{"compound": "gaseous Fe(nacnac)3", "system": "nacnac: N,N'-dimethyl-2,4-pentanediiminato", "method": "ωB97M-V//PBE0-D3(BJ)", "remark": "a ground state's spin is unsure", "energy of the sextet relative to the doublet [kJ/mol]": 25.5, "energy of the quartet relative to the doublet [kJ/mol]": 52.7}
{"compound": "reaction of Si(OH)₃(OB(OH)₂) with NH₂OH in water to yield B(OH)₂(ONH₂) and Si(OH)₄", "system": "purely implicit solvation in pure water, undissociated molecules at 1 M", "method": "r²SCAN-D4/SMD//B3LYP-D4", "remark": "checked against only a few measurements", "Gibbs free energy change for the reaction at 25 °C [kJ mol⁻¹]": -6.2}
{"compound": "second transition state in the aqueous cleavage of the Si-N bond of Si(NH2)3-N(SiH3)2 (a cluster model of silicon nitride) by acid hydrolysis with H3O⁺", "system": "3 further explicit waters, etchant at 1 mol/L, associative path; at this point: 3 H transfers", "method": "B3LYP-D4/C-PCM", "r(Si–N_leaving) [angstrom]": 1.768, "imaginary frequency magnitude [cm^-1]": 482}
{"compound": "Hf₀.₅Zr₀.₅O₂ (polar orthorhombic, No. 29) doped with Gd and Ta on 6.25% and 6.25% of the cation sites respectively", "system": "cell relaxed to zero stress, single Hf₁₄Zr₁₄Gd₂Ta₂O₆₄ SQS, all units switched together via the tetragonal structure", "method": "HSE06 on r²SCAN+rVV10 geometries", "remark": "4f levels left out", "calculated Eg (at the transition state) [eV]": 5.47}
{"compound": "gas-phase reaction TiCpEt3 → TiCpEt2 + Et", "method": "ωB97M(2)//PBE0-D3(BJ)", "reaction enthalpy for bond cleavage at 298 K [kJ mol⁻¹]": 217.5}
{"compound": "Ir", "space_group": "Fm3̄m", "system": "N-O pair (interstitial N and O off-centre on a vacant Ir site), 108-atom host supercell", "method": "RPBE on rescaled r²SCAN geometries", "remark": "not checked against measurements; may include binding to the vacancy beside O; the interaction reaches far, so further shells and periodic images may matter", "Eb of the most stable configuration found (Eb > 0 for attraction) [eV]": 0.815}
{"compound": "NH₃* + Cl* → NH₂* + HCl* on Si-terminated C54-TiSi₂(111)", "method": "r²SCAN+rVV10//rev-vdW-DF2", "remark": "not checked against measurements", "reaction energy with each species adsorbed separately [eV]": 0.75}
{"compound": "gaseous dioxane", "system": "name: 1,4-dioxane", "method": "ωB97M-V//ωB97X-D3(BJ)", "contribution of oxygen 2p atomic orbitals to the molecular orbital that loses an electron on vertical ionization [%]": 64, "contribution of carbon 2p atomic orbitals to the molecular orbital that loses an electron on vertical ionization [%]": 20, "contribution of hydrogen 1s atomic orbitals to the molecular orbital that loses an electron on vertical ionization [%]": 12, "root-mean-square radius of the orbital emptied on vertical ionisation [angstrom]": 1.8}
{"compound": "atomic Ru adsorbed on Ru(0001) precovered with 7.9 SiF per nm²", "system": "supercell area of 1.02 nm²", "method": "rev-vdW-DF2", "remark": "the layer has a lower arrangement that the search missed; the search may have missed a lower arrangement of the layer", "net Bader charge of the adsorbate [e]": -0.45, "adsorption-induced work function change [eV]": 0.17, "upper end of the adsorbate's harmonic vibrational spectrum [cm^-1]": 224}
{"compound": "reaction Rh(acac)(CO)2(g) + 2 Al(CH3)2Cl(g) → RhAl(s) + Al(CH3)Cl2(g) + CH3CCC(CH3)O(g) + C2H2(g) + 3 CO(g) + 4 H2(g)", "system": "acac: acetylacetonate", "method": "rev-vdW-DF2", "remark": "this method missed its lab check, putting depositions too far uphill", "ZPE-uncorrected reaction energy (electronic energies only) [eV]": 6.53, "reaction free energy ΔG(T = 200 °C, pi = 1 bar for each gas) [eV]": 1.18, "reaction free energy ΔG(T = 300 °C, pi = 1 bar for each gas) [eV]": 0.27, "reaction free energy ΔG(T = 400 °C, pi = 1 bar for each gas) [eV]": -0.65}
{"compound": "adsorbate-free Co(0001) surface", "system": "ordered monolayer of the sulfonic acid C8H18O3S (R-SO3H → RSO3* + ½ H2, R = octyl), grafting density 3.17 molecules/nm², 1 per simulation cell", "method": "optB88-vdW on rev-vdW-DF2 geometries", "remark": "this kind of calculation missed its lab check; such changes were mostly too negative; noisy by about 0.05 eV", "coating-induced work function change [eV]": 0.05}
{"compound": "beta-Si3N4", "space_group": "P63/m", "system": "B on Si's site next to interstitial H, charge 0, C1 symmetry, local vibrational mode: the 3rd highest of 4, mainly a stretch of N-B", "method": "RPBE at r²SCAN's lattice", "remark": "may lie within the host's longitudinal optical band", "wave number within the harmonic approximation [cm^-1]": 1141}
{"compound": "180° domain wall on (010) in polar orthorhombic (Pca21) ZrO₂", "system": "with the tetragonal pattern reversed and the polar layers shifted by half a cell, at +2% biaxial strain across the polar axis", "method": "HSE06 on r²SCAN+rVV10 geometries", "remark": "not checked against measurements", "domain wall energy [mJ/m²]": 253.7, "barrier for rigid one-step wall motion, O staying in its cation tetrahedron [mJ/m²]": 184.1}
{"compound": "dication [Cu(C₂H₈N₂)₂(H₂O)]²⁺ in water", "system": "square pyramidal, doublet, ligand bound by 4 amine N; ligand, in any protonation state: ethylenediamine", "method": "B3LYP-D4/C-PCM with 12 explicit outer waters", "avg. d(Cu–N_amine) [angstrom]": 2.045, "mean Cu–O(aqua) distance [angstrom]": 2.382, "number of solute–outer water hydrogen bonds with the solute as donor": 9, "no. of H-bonds accepted from outer H₂O": 1}
{"compound": "wurtzite GaN", "space_group": "P63mc", "system": "Nb on Ga's site, charge +2, no free-carrier scattering, 1e20 defects/cm³, averaged over directions", "method": "HSE06 (partly with r²SCAN force constants) + T-matrix and Boltzmann transport", "remark": "the same calculation in r2SCAN missed its lab check on dopants that give free carriers; from a small supercell, whose images affect the defect strongly", "phonon thermal conductivity at 300 K with the defect's mass mismatch but unchanged force constants [W/(m K)]": 207}
{"compound": "second intermediate in the aqueous cleavage of the Ge-O bond of GeF3-OGe(OH)3 (a cluster model of GeO2) by H2O2 (keeping its O-O bond)", "system": "3 further explicit waters, etchant at 1 mol/L, associative path; at this point: adduct", "method": "ωB97M-V/SMD//B3LYP-D4", "bond order (Wiberg) of the Ge–O linkage to the departing fragment": 0.73, "q_IAO(central Ge) [e]": 1.87, "IAO atomic charge on the departing O atom [e]": -0.94}
{"compound": "Si(100)-(2×1) with two H atoms per dimer, one at each end", "system": "Si atom (in C6H15O3Si; bonded to 3 O, and to Si of the surface) of the adsorbed product of the step Si-H* + Si(OEt)4 → Si-Si(OEt)3* + EtOH, 0.85 nm⁻² coverage", "method": "HSE06 ΔSCF on r²SCAN+rVV10 geometries", "remark": "not checked against measurements; the product may have lower forms", "core-level Si 2p3/2 binding-energy shift (relative to Si bonded to 4 O in gaseous Si(OEt)4) [eV]": -1.53}
{"compound": "aqueous conversion of [Hg(NH3)2(H2O)3]²⁺ (trigonal bipyramidal, singlet) to [Hg(NH3)2(H2O)2]²⁺ (seesaw, singlet)", "system": "water in the balanced reaction taken as liquid", "method": "r²SCAN-D4/SMD//B3LYP-D4 with no outer waters", "remark": "not checked against measurements", "standard Gibbs energy change at 25 °C [kJ mol⁻¹]": -5.0}
{"compound": "W₂OsB₂", "space_group": "Pnnm", "system": "structure optimized with r2SCAN, axes chosen so that b > a > c", "method": "HSE06 + Boltzmann transport with a constant mean free path", "remark": "the same calculation in r2SCAN missed its lab check; the mean Hall coefficient's sign depends on the scattering that is assumed", "295 K ordinary Hall coeff. (low field, B along a, − for electrons, + for holes) [×10⁻¹⁰ m³/C]": -0.124, "low-field ordinary Hall constant at 295 K for a field applied along the b direction (positive if hole-like) [×10⁻¹⁰ m³/C]": 0.348, "ordinary Hall resistivity per unit field ρH/B at 295 K for weak B along c (negative for electron-like conduction) [×10⁻¹⁰ m³/C]": 0.503, "orientation-averaged normal Hall coefficient at 295 K (low field, negative for n-type conduction) [×10⁻¹⁰ m³/C]": 0.242}
{"compound": "adsorbate-free Ta(110) surface", "system": "ordered monolayer of the thiol C8H18S (R-SH → RS* + ½ H2, R = octyl)", "method": "optB88-vdW on rev-vdW-DF2 geometries", "remark": "not checked against measurements; a small difference, which magnifies errors", "reaction energy per additional molecule as coverage goes from 3.72 to 4.35 nm⁻² (negative if favourable) [eV]": -3.5, "reaction energy per additional molecule as coverage goes from 4.35 to 5.21 nm⁻² (negative if favourable) [eV]": -2.5}
{"compound": "In_i in amorphous Si₄O₅N₂", "system": "for q = +3, averaged over cells with only the lowest-energy site of each counted", "method": "DFT-r2SCAN", "remark": "this method missed its lab check; a learned potential made the glass", "distance between In and the closest atom [angstrom]": 1.99}
{"compound": "HF₂⁻-induced splitting of Si(OH)₃-OSiH₃ (SiO₂ model cluster) at its Si–O bond under aqueous conditions", "system": "no further explicit waters, etchant at 1 mol/L, associative path", "method": "ωB97M-V/C-PCM//B3LYP-D4", "remark": "this method missed its lab check; with so few waters the separated reactants lie too high, so the etchant seems too reactive", "activation free energy at 25 °C (largest rise from the reactants or any earlier minimum) [kJ mol⁻¹]": 38.4, "log10(k_Eyring/s⁻¹) per bond at 25 °C with 1 mol/L etchant": 6.1}
{"compound": "amorphous InGaZnO4 (cooled at 3 K/ps)", "system": "O atom (bonded to 3 In and 1 Ga; to 2 In and 1 Ga without the defect; 3.31 Å from the defect) at an O vacancy holding one H (charge +1; as H on metal; the missing O was bonded to 1 In and 2 Ga; nearest metals Ga at 1.5 Å, Ga at 2.0 Å, In at 2.5 Å, In at 3.2 Å and Ga at 3.6 Å)", "method": "DFT-r2SCAN", "remark": "such values missed their lab check; a learned potential made the glass; includes a lasting rearrangement of the glass", "C_Q(¹⁷O) [MHz]": -3.92, "quadrupolar asymmetry parameter ηQ": 0.59}
{"compound": "bulk Sc2O3", "space_group": "Ia-3", "system": "etch reaction 1/2 Sc2O3(s) + 3 Hacac(g) → Sc(acac)3(g) + 1.5 H2O(g)", "method": "HSE06-D3(BJ)//r²SCAN+rVV10", "remark": "only r2SCAN+rVV10 has a lab check's verdict", "net reaction energy per atom removed [eV]": 0.06}
{"compound": "gaseous ZrCl3(StBu)⁻", "system": "doublet, anion of: (tert-butanethiolato)trichlorozirconium", "method": "ωB97X-D3(BJ)", "zero-point energy EZP [eV]": 3.461}
{"compound": "Ca_i in amorphous AlN", "system": "for q = 0, averaged over cells with only the lowest-energy site of each counted", "method": "DFT-r2SCAN", "remark": "this method missed its lab check; a learned potential made the glass", "distance between Ca and the closest atom [angstrom]": 2.28}
{"compound": "(001)-oriented SrRuO₃/P4mm-BaTiO₃/SrRuO₃ heterostructure with SrO-terminated electrodes under short-circuit boundary conditions", "system": "17 cation planes thick, ending in TiO2, at -2% biaxial strain, cubic perovskite SrRuO3 strained to fit the film, abrupt single-domain model, at the interface that the polarization points away from", "method": "r²SCAN+rVV10", "remark": "not checked against measurements", "interfacial Ti–O contact density (Ti in the film, O in the electrode) [per nm²]": 6.6, "closest Ti(film)···O(electrode) contact [angstrom]": 2.07, "mean contact distance d(Ti_film–O_electrode) [angstrom]": 2.07, "interfacial O–Sr contact density (O in the film, Sr in the electrode) [per nm²]": 26.5, "closest O(film)···Sr(electrode) contact [angstrom]": 2.65, "mean contact distance d(O_film–Sr_electrode) [angstrom]": 2.65}
{"compound": "In-Ga-Zn oxide (amorphous, 2:2:1 metal atomic ratio)", "system": "O atom (bonded to 2 In and 1 Ga; 2.74 Å from the defect) at interstitial H (charge +1; as a hydroxyl; nearest metals Ga at 2.3 Å, Ga at 2.3 Å, Zn at 2.4 Å, Zn at 2.5 Å and In at 2.6 Å)", "method": "DFT-r2SCAN", "remark": "not checked against measurements; a learned potential made the glass; includes a lasting rearrangement of the glass; without the cell's charged background, about 0.2 eV higher per unit of positive charge; with the core hole its sign may differ", "initial-state O 1s core-level binding energy shift relative to the O average in the defect-free film [eV]": -0.08, "initial-state chemical shift of the O 1s XPS binding energy from the same atom's defect-free value [eV]": 0.15}
{"compound": "B incorporated on the Si sublattice where Si-terminated CoSi₂(111) meets β-Si₃N₄(0001) in a coincidence lattice", "system": "one impurity atom per 0.49 nm², near-coincidence match of 4:1 surface cells, in-plane rotation 0°, misfit accommodated by straining Si₃N₄ -1.2% and -1.2%", "method": "DFT-PBEsol", "remark": "the same calculation in r2SCAN missed its lab check; an idealized interface, with no sites tried inside the Si3N4; the fracture surfaces are metastable", "Δ(2γ_int) per solute atom in the Rice-Wang model, solute on the CoSi₂ fracture surface (negative = embrittling) [eV]": 0.42}
{"compound": "Si–O bond-breaking reaction in the etching of SiO₂ by aqueous HF₂⁻ with NH₄⁺, modeled by the Si(OSiH₃)₂(OH)-OSiH₃ cluster", "system": "reactants plus 3 explicit H2O, preformed etchant complex conc. 1 M, associative mechanism", "method": "B3LYP-D4/C-PCM", "remark": "this method missed its lab check", "rise in G at 25 °C evaluated between the same two points as the ωB97M-V barrier [kJ mol⁻¹]": 63.1}
{"compound": "Ta(NH₃)Br* → Ta(HBr)(NH₂)* on the N-terminated ε-TaN(101̄1) surface", "method": "optB88-vdW//rev-vdW-DF2", "remark": "this method puts whole depositions too far uphill", "reaction energy with each species adsorbed separately [eV]": 1.49}
{"compound": "gaseous InH2(NEt2)", "method": "PBE0-D3(BJ)", "shortest In-H distance, centre to ligand [angstrom]": 1.709, "maximum In-H distance between the central atom and its ligands [angstrom]": 1.719, "In-N bond distance, center to ligand [angstrom]": 2.026, "partial charge on the central In from IAO population analysis [e]": 0.63, "q_Bader(In), central atom [e]": 1.22}